Simulation summary

Task: estimate the PBE result for the (101) surface plane of CuAu-type NaBi (16.9 Å thick film) (remark: doubtful).
Answer: average DOS within approximately ±0.2 eV of the Fermi level 0.384 states/eV per atom

Q: What does r²SCAN give for the (110) surface of Ga4GeS8 (C2/m) (3.5 Å film) (remark: doubtful: the cells may differ in a second way, such as a distortion that only some of them made, so their differences needn't come from the stated change)?
A: The calculated electronic band gap is 1.63 eV.

Q: What does PBE+D3(BJ) give for monoclinic NiTe$_{2}$ (nickel ditelluride) (C2/m)?
A: The average DOS within approximately ±0.4 eV of the Fermi level is 0.541 states/eV per atom, the intraband plasma frequency ω$_{p}$ (isotropic average) is 5.449 eV and the mean ρ$_{0}$ × λ over crystal directions is 12.29 10⁻¹⁶ Ω m².

Task: estimate the r²SCAN+D4 result for the (11-20) surface plane of rhombohedral InAlAsSb (R3m) (7.8 Å thick film) (remark: doubtful: it includes the strain energy of another functional's geometry).
Answer: E$_{surf}$ 0.51 J m-2

Q: What does rev-vdW-DF2 give for a free-standing 2D crystal of rhombohedral VCrCl$_{6}$ (R3) (thickness of 2 layers)?
A: The max. atomic spin moment m$_{s}$ is 2.866 Bohr magnetons.

Task: estimate the WC result for a neutral missing O atom (next to 1 Al and 2 Ga) in monoclinic InGa$_{2}$AlO$_{6}$ (Cm) (30 atoms per supercell, pure elements as reference).
Answer: ΔE$_{f}$ 5.39 eV

Q: What does PBEsol give for tetragonal Ta$_{2}$VC$_{3}$ (I4/mmm)?
A: The E$_{form}$ is -0.59 eV atom⁻¹.

Task: estimate the PBEsol result for monoclinic Ga$_{5}$Sb$_{2}$P$_{2}$As (Pm).
Answer: E$_{form}$ -0.21 eV atom⁻¹

Q: What does HSE06 give for the (0001) surface of alpha-quartz SiO2 (P3221) (7.3 Å film)?
A: The electron affinity is 4.54 eV.
Measurements on SiO2 (amorphous) find an electron affinity of 0.9 eV (300 K, approximate).

Q: What does PBEsol give for a neutral missing Ta atom (16-fold site) in triclinic TaWCSi (P-1) ((001) biaxial strain ε = +1.2% (indexed on the ordered crystal's axes), 24 atoms per cell, elemental reference states)?
A: The ΔE$_{f}$ is 1.84 eV.

Q: What does PBE give for rhombohedral LaYAl$_{2}$O$_{6}$ (R32)?
A: The E$_{form}$ is -3.24 eV atom⁻¹.

Q: What does SevenNet-0 (machine-learned potential) give for a neutral O vacancy (site 7 of 10) in Mg2AlInP2O10 (P21) (32-atom cell, from the pure elements)?
A: The ΔE$_{f}$ is 4.08 eV.

Task: estimate the HSE06@PBE result for the (100) surface plane of orthorhombic InAl$_{2}$PAs$_{2}$ (Imm2) (4.1 Å thick film).
Answer: calculated E$_{g}$^dir 2.659 eV

Task: estimate the PBE result for a free-standing 2D crystal of BiSbTe$_{3}$.
Answer: a 4.359 Å, b-axis length 7.566 Å and thickness excluding van der Waals radii 7.497 Å

Q: What does LDA give for the (11-20) surface plane of trigonal GeSi$_{4}$C (P3m1) (7.2 Å thick film)?
A: The vacuum work function is 4.80 eV.

Q: What does revTPSS give for trigonal GeBi$_{3}$SbSe$_{7}$ (P3m1)?
A: The calculated largest gap near E$_{F}$ is 0.348 eV and the calculated energy separation between the highest filled and lowest empty states is 0.348 eV.